Calculated properties

Ga7AlAs8 (gallium aluminum arsenide) (space group F-43m), substitutional iridium on the aluminum site (Ir_Al), alloy with ordered site occupancies by r²SCAN (remark: this charge state isn't settled) => Ir–As nearest-neighbour bond length for charge -1 2.37 Å, displacement of Ir from the lattice site in charge state -1 0.13 Å